1. InGe3Te (P-3m1): HSE06 hybrid DFT computed band gap 0.40 eV
2. Mg3PoSe2 (Cmc21): DD-r²SCANH with spin-orbit coupling computed band gap 3.05 eV
3. HoNiSb (F-43m): GGA-PBE density 9.03 g/cm³, energy above competing phases -129 meV/atom
4. CuGa5S4 (I-4): r2SCAN meta-GGA shear modulus 35 GPa, Young's modulus 89 GPa
5. KTlAl2O4 (R-3): a learned potential, which relaxed it where DFT didn't volume, as a learned potential alone relaxes it 14.31 Å³ per atom, formation energy, as a learned potential alone relaxes it -2.654 eV per atom, energy above rivals, as a learned potential alone relaxes it 19 meV per atom
6. TlAg3S2 (C2/m): GGA-PBE magnetic moment 0.00 μB/atom
7. Fe4Co8GaGe3 (Pm-3m): r2SCAN meta-GGA volume 11.5 Å³/atom
8. LiTa4C5 (I4/m): r2SCAN meta-GGA density 12.03 g/cm³, cohesive energy 7.63 eV/atom, states at Fermi level 0.183 per eV per atom
9. NaMoN2 (P63/mmc): r2SCAN meta-GGA largest atomic moment 0.22 μB, magnetisation 0.14 T, size of the spin polarisation at Fermi level 53 %, lead of parallel spins over the best other order 0.0 meV per magnetic atom
10. BaCdSnTe4 (I-4): r²SCAN, from the elastic constants longitudinal sound speed of a polycrystal 2.53 km/s, shear sound speed of a polycrystal 1.43 km/s, Debye temperature from the elastic constants 138 K
11. AgCrF5 (C2/c): HSE06 hybrid DFT band gap by HSE06 1.99 eV
12. RbBF4 (rubidium tetrafluoroborate) (I41/amd): GGA-PBE magnetic moment 0.00 μB/atom